Calculated properties

crystal  case  theory  remark  thermodynamic charge-state transition energy (+2/+1) measured from the valence band top of 4H-SiC [eV]
Si on C's site near the interface of nitrided SiO2 on the polar faces of 4H-SiC  6.4 Å into the 4H-SiC from interface 1, the Si face, (0001), of 4H-SiC against nitrided SiO2, at a site bonded to 4 Si  TASK  one site in one model; one charge is only metastable; the same calculation in HSE06 missed its lab check  -0.31